Calculated properties

When hexagonal Pt1 Ru1 in No. 187 ((11-20) in-plane biaxial strain of +3%, no out-of-plane cell relaxation) is calculated with r²SCAN, the mean distance to the closest neighbouring atom is 2.754 Å, the smallest first-neighbour distance of platinum is 2.754 Å and the distance from platinum to the furthest atom in its first coordination sphere is 2.817 Å.